DFT results

| Compound | System | Functional | Remark | Result |
|---|---|---|---|---|
| one adsorbed B atom on an Ir(100) substrate | - | RPBE | not checked against measurements | Ead, free-atom reference (negative for exothermic adsorption) -7.252 eV |
| ScF3(100) at its sixfold site | ligand transfer F* + Hacac → acac* + HF, which hands acac to a top Sc atom (originally bonded to 6 F), 1.62 nm² cell | HSE06-D3(BJ)//r²SCAN+rVV10 | not checked against measurements | energy of the most stable bound state found, relative to the separated reactants -2.14 eV; E(separated products) − E(most strongly bound state found) 1.22 eV |
| Si self-diffusion along the Σ19 (331)[1-10] symmetric tilt grain boundary in diamond-cubic Si | q = 0 e | DFT (r2SCAN) | not checked against measurements; not relaxed in its magnetic state | V_Si migration barrier along [1-10] 1.17 eV; V_Si migration barrier along [11-6] 1.65 eV |
| a bilayer of SnSSe (S-Sn-Se from the bottom) on SnS2 sliding from AbC AbC to AbC BcA stacking | sites lettered from the bottom, anions in capitals, strained to a common lattice | rev-vdW-DF2 | not checked against measurements; sensitive to the choice of valence shells | binding energy between the layers in AbC AbC stacking 17.50 meV/Å^2; energy barrier for sliding out of AbC AbC stacking 30.50 meV per unit cell; Eb per area for sliding from AbC AbC stacking order 2.552 meV/Å^2; sliding activation energy out of AbC BcA stacking 9.28 meV per unit cell; interlayer shear strength τs out of AbC AbC stacking 514 MPa |
| amorphous In-Zn-O with In:Zn = 1:2 | O atom (bonded to 1 In and 3 Zn; 3.86 Å from the defect) at an O vacancy holding two H (charge +2; as one H on metal and a hydroxyl; the missing O was bonded to 1 In and 3 Zn; nearest metals Zn at 1.7 Å, In at 1.9 Å, Zn at 2.2 Å, Zn at 2.7 Å and In at 3.3 Å) | LAK on r²SCAN geometries | such values missed their lab check; a learned potential made the glass | ¹⁷O quadrupolar coupling constant C_Q 3.61 MHz |
| amorphous In-Zn oxide (In:Zn = 2:1) | O atom (bonded to 3 In and 1 Zn; 2.52 Å from the defect) at an O vacancy holding one H (charge +1; as H on metal; the missing O was bonded to 3 In and 1 Zn; nearest metals In at 2.0 Å, Zn at 2.2 Å, In at 2.2 Å, In at 2.7 Å and Zn at 3.3 Å) | DFT (r2SCAN) | such values missed their lab check; a learned potential made the glass | ¹⁷O quadrupolar coupling constant C_Q 5.33 MHz; quadrupole asymmetry parameter η 0.40 |
| TiN(100) with each replaced N exchanged for 2 O, 5.6 per nm², starting from the bare surface | recoil ejection of TiO from the surface, kick along the outward normal to the group TiO as a whole with ligands that it shared with its neighbours, which has 1 Ti-N, 3 Ti-O and 1 O-Ti bonds to the surface and whose Ti is outermost, 0.71 nm² cell at 0 K | DFT (r2SCAN) | not checked against measurements | unrelaxed removal energy of neutral TiO (all atoms fixed) 12.80 eV |
| the aqueous cleavage of the Si-Si bond of Si(SiH3)(OH)2-SiH3 (a cluster model of silicon) by HF | 4 further explicit waters, etchant at 1 mol/L, associative path | ωB97M-V/SMD//B3LYP-D4 | this method missed its lab check | electronic energy ΔE of the prereaction complex referenced to the free reactants -43.5 kJ/mol; electronic energy of the Si–F bond-forming first transition state with respect to the separated reactants -12.7 kJ/mol; ΔEel(separated reactants → intermediate adduct) -28.6 kJ/mol; ZPE-uncorrected electronic energy of TS2 relative to separated reactants, Si-Si breaking plus 2 H transfers 3.9 kJ/mol; relative electronic energy of the product complex (separated reactants set to zero) -171.4 kJ/mol |
| amorphous In-Ga oxide (In:Ga = 1:5) | O atom (bonded to 4 Ga; 3.53 Å from the defect) at interstitial H (charge +1; as a hydroxyl; nearest metals Ga at 2.3 Å, Ga at 2.6 Å, Ga at 2.8 Å, Ga at 2.8 Å and Ga at 2.8 Å) | HSE06 on r²SCAN geometries | such values missed their lab check; a learned potential made the glass | ¹⁷O quadrupolar coupling constant C_Q -4.72 MHz |
| sapphire (Al2O3) | V_{O}-La_{Al} pair, charge +2, atom: O with 5 Al at 1.90 to 2.21 Å, 2.0 Å from the defect | DFT (r2SCAN) | - | net Bader charge on O in the ground state -1.70 e; Bader charge difference Δq of O (defective minus pristine crystal) -0.03 e |
| rutile (TiO2) | Re_{Ti} center, N↑ − N↓ equivalent to 2 μB at q = +1 and 3 μB at q = 0, higher-lying local minimum at q = +1 | HISS | depends on the cell's size; the host also self-traps holes; such values missed their lab check | vertical emission energy for radiative hole capture at charge state 0 1.70 eV; vertical photoionization energy for hole emission from charge state +1 3.64 eV |
| ZrSiO4 in non-crystalline form | reaction Si-O + H2 → Si-H + H-O of one molecule with one Si-O bond, single typical site, bond length 1.67 Å, target Si coordination: 4 O, leaving O coordination: 1 Si and 2 Zr, angles to the bond at O: 126°, 129° | r²SCAN on r²SCAN+rVV10 geometries | not checked against measurements; a learned potential made the glass; the search is unsure in glasses with a metal | E(pre-reaction complex) − E(empty glass) − E(free molecule) 0.23 eV |
| amorphous In-Ga-Zn oxide (In:Ga:Zn = 3:2:1) | Ga atom (bonded to 4 O; to 5 O without the defect; 3.60 Å from the defect) at an O vacancy (charge +2; the missing O was bonded to 1 In and 2 Ga; nearest metals In at 1.9 Å, Ga at 2.2 Å, Ga at 2.7 Å, Ga at 3.4 Å and Ga at 3.5 Å) | HSE06 on r²SCAN geometries | such values missed their lab check; a learned potential made the glass; includes a lasting rearrangement of the glass | ⁷¹Ga NMR quadrupolar coupling parameter C_Q -25.2 MHz |
| bare Co(0001) surface | surface Co atom (bonded to H and 9 Co; level with the adsorbate-free surface's top heavy atom; one of 4 alike) beside the adsorbed product of the step H2 → H* + H* (H2 dissociates at a bond to H), 1.19 nm⁻² coverage | r²SCAN on r²SCAN+rVV10 geometries | the product may have lower forms | Co Bader charge (ground state) 0.08 e; q_Bader(Co) with the core hole (hole charge included) -0.04 e; spin magnetic moment localised on the cobalt site in the ground state (GS) 1.83 μ_B; μ_spin(Co) with the core hole 0.49 μ_B |
| bcc Ta | V_{Ta}-Co_{Ta} pair, at the energy minimum of the migration path | DFT (r2SCAN) | the same calculation in PBEsol missed its lab check | P_min, lowest principal value of the elastic dipole tensor Pij (P > 0 for expansion) -19.8 eV; intermediate principal elastic dipole component (sign convention: positive = expansive) -19.7 eV; highest principal component of the elastic dipole tensor, P_max (positive for expansion of the host) -19.7 eV |
| zincblende GaAs | C_{i} center, N↑ − N↓ equivalent to 1 μB at q = +1 and 2 μB at q = 0, higher-lying local minimum at q = +1 | DD-r²SCAN | the spin is unsure; such values missed their lab check | reorganization energy in charge state +1, from the optimized geometry of charge state 0 0.12 eV; electron–phonon coupling strength (Huang–Rhys factor) in charge state +1, from the geometry of charge state 0 6.0; effective harmonic phonon energy of the q = +1 potential energy curve in the +1/0 configuration coordinate diagram 20 meV; reorganization energy in charge state 0, from the optimized geometry of charge state +1 0.15 eV; electron–phonon coupling strength (Huang–Rhys factor) in charge state 0, from the geometry of charge state +1 6.5; effective harmonic phonon energy of the q = 0 potential energy curve in the +1/0 configuration coordinate diagram 22 meV |